Q: What does PBEsol give for ZrAuGa (F-43m) (-0.75% uniaxial strain along [001])?
A: The energy difference ΔE with respect to the unstrained lattice is 0.405 meV per atom and the uniaxial stress (tension positive) is -0.788 GPa.

Task: estimate the PET-OMAD-S (machine-learned potential) result for V5Ru (#65) ((100)-plane biaxial strain: +0.75%).
Answer: energy difference ΔE with respect to the unstrained lattice 1.148 meV per atom and mean in-plane stress σ_∥ (positive = tensile) 1.881 GPa

Task: estimate the PET-OMat-S (machine-learned potential) result for KLa2NbO6 (#12) ((010)-plane biaxial strain: +3%).
Answer: energy difference ΔE with respect to the unstrained lattice 14.01 meV per atom and mean in-plane stress σ_∥ (positive = tensile) 4.154 GPa

Q: What does PBEsol give for Ga2Se2Te (#109) ((110)-plane biaxial strain: -3%)?
A: The energy difference ΔE with respect to the unstrained lattice is 7.162 meV per atom and the mean in-plane stress σ_∥ (positive = tensile) is -1.317 GPa.